Crystal  Symmetry  Theory  Magnetic moment [μB per atom]
VPtS2Se2  P3m1  LDA (VWN)  0.2
ScMnPb  P6_3/mmc  r2SCAN  1.1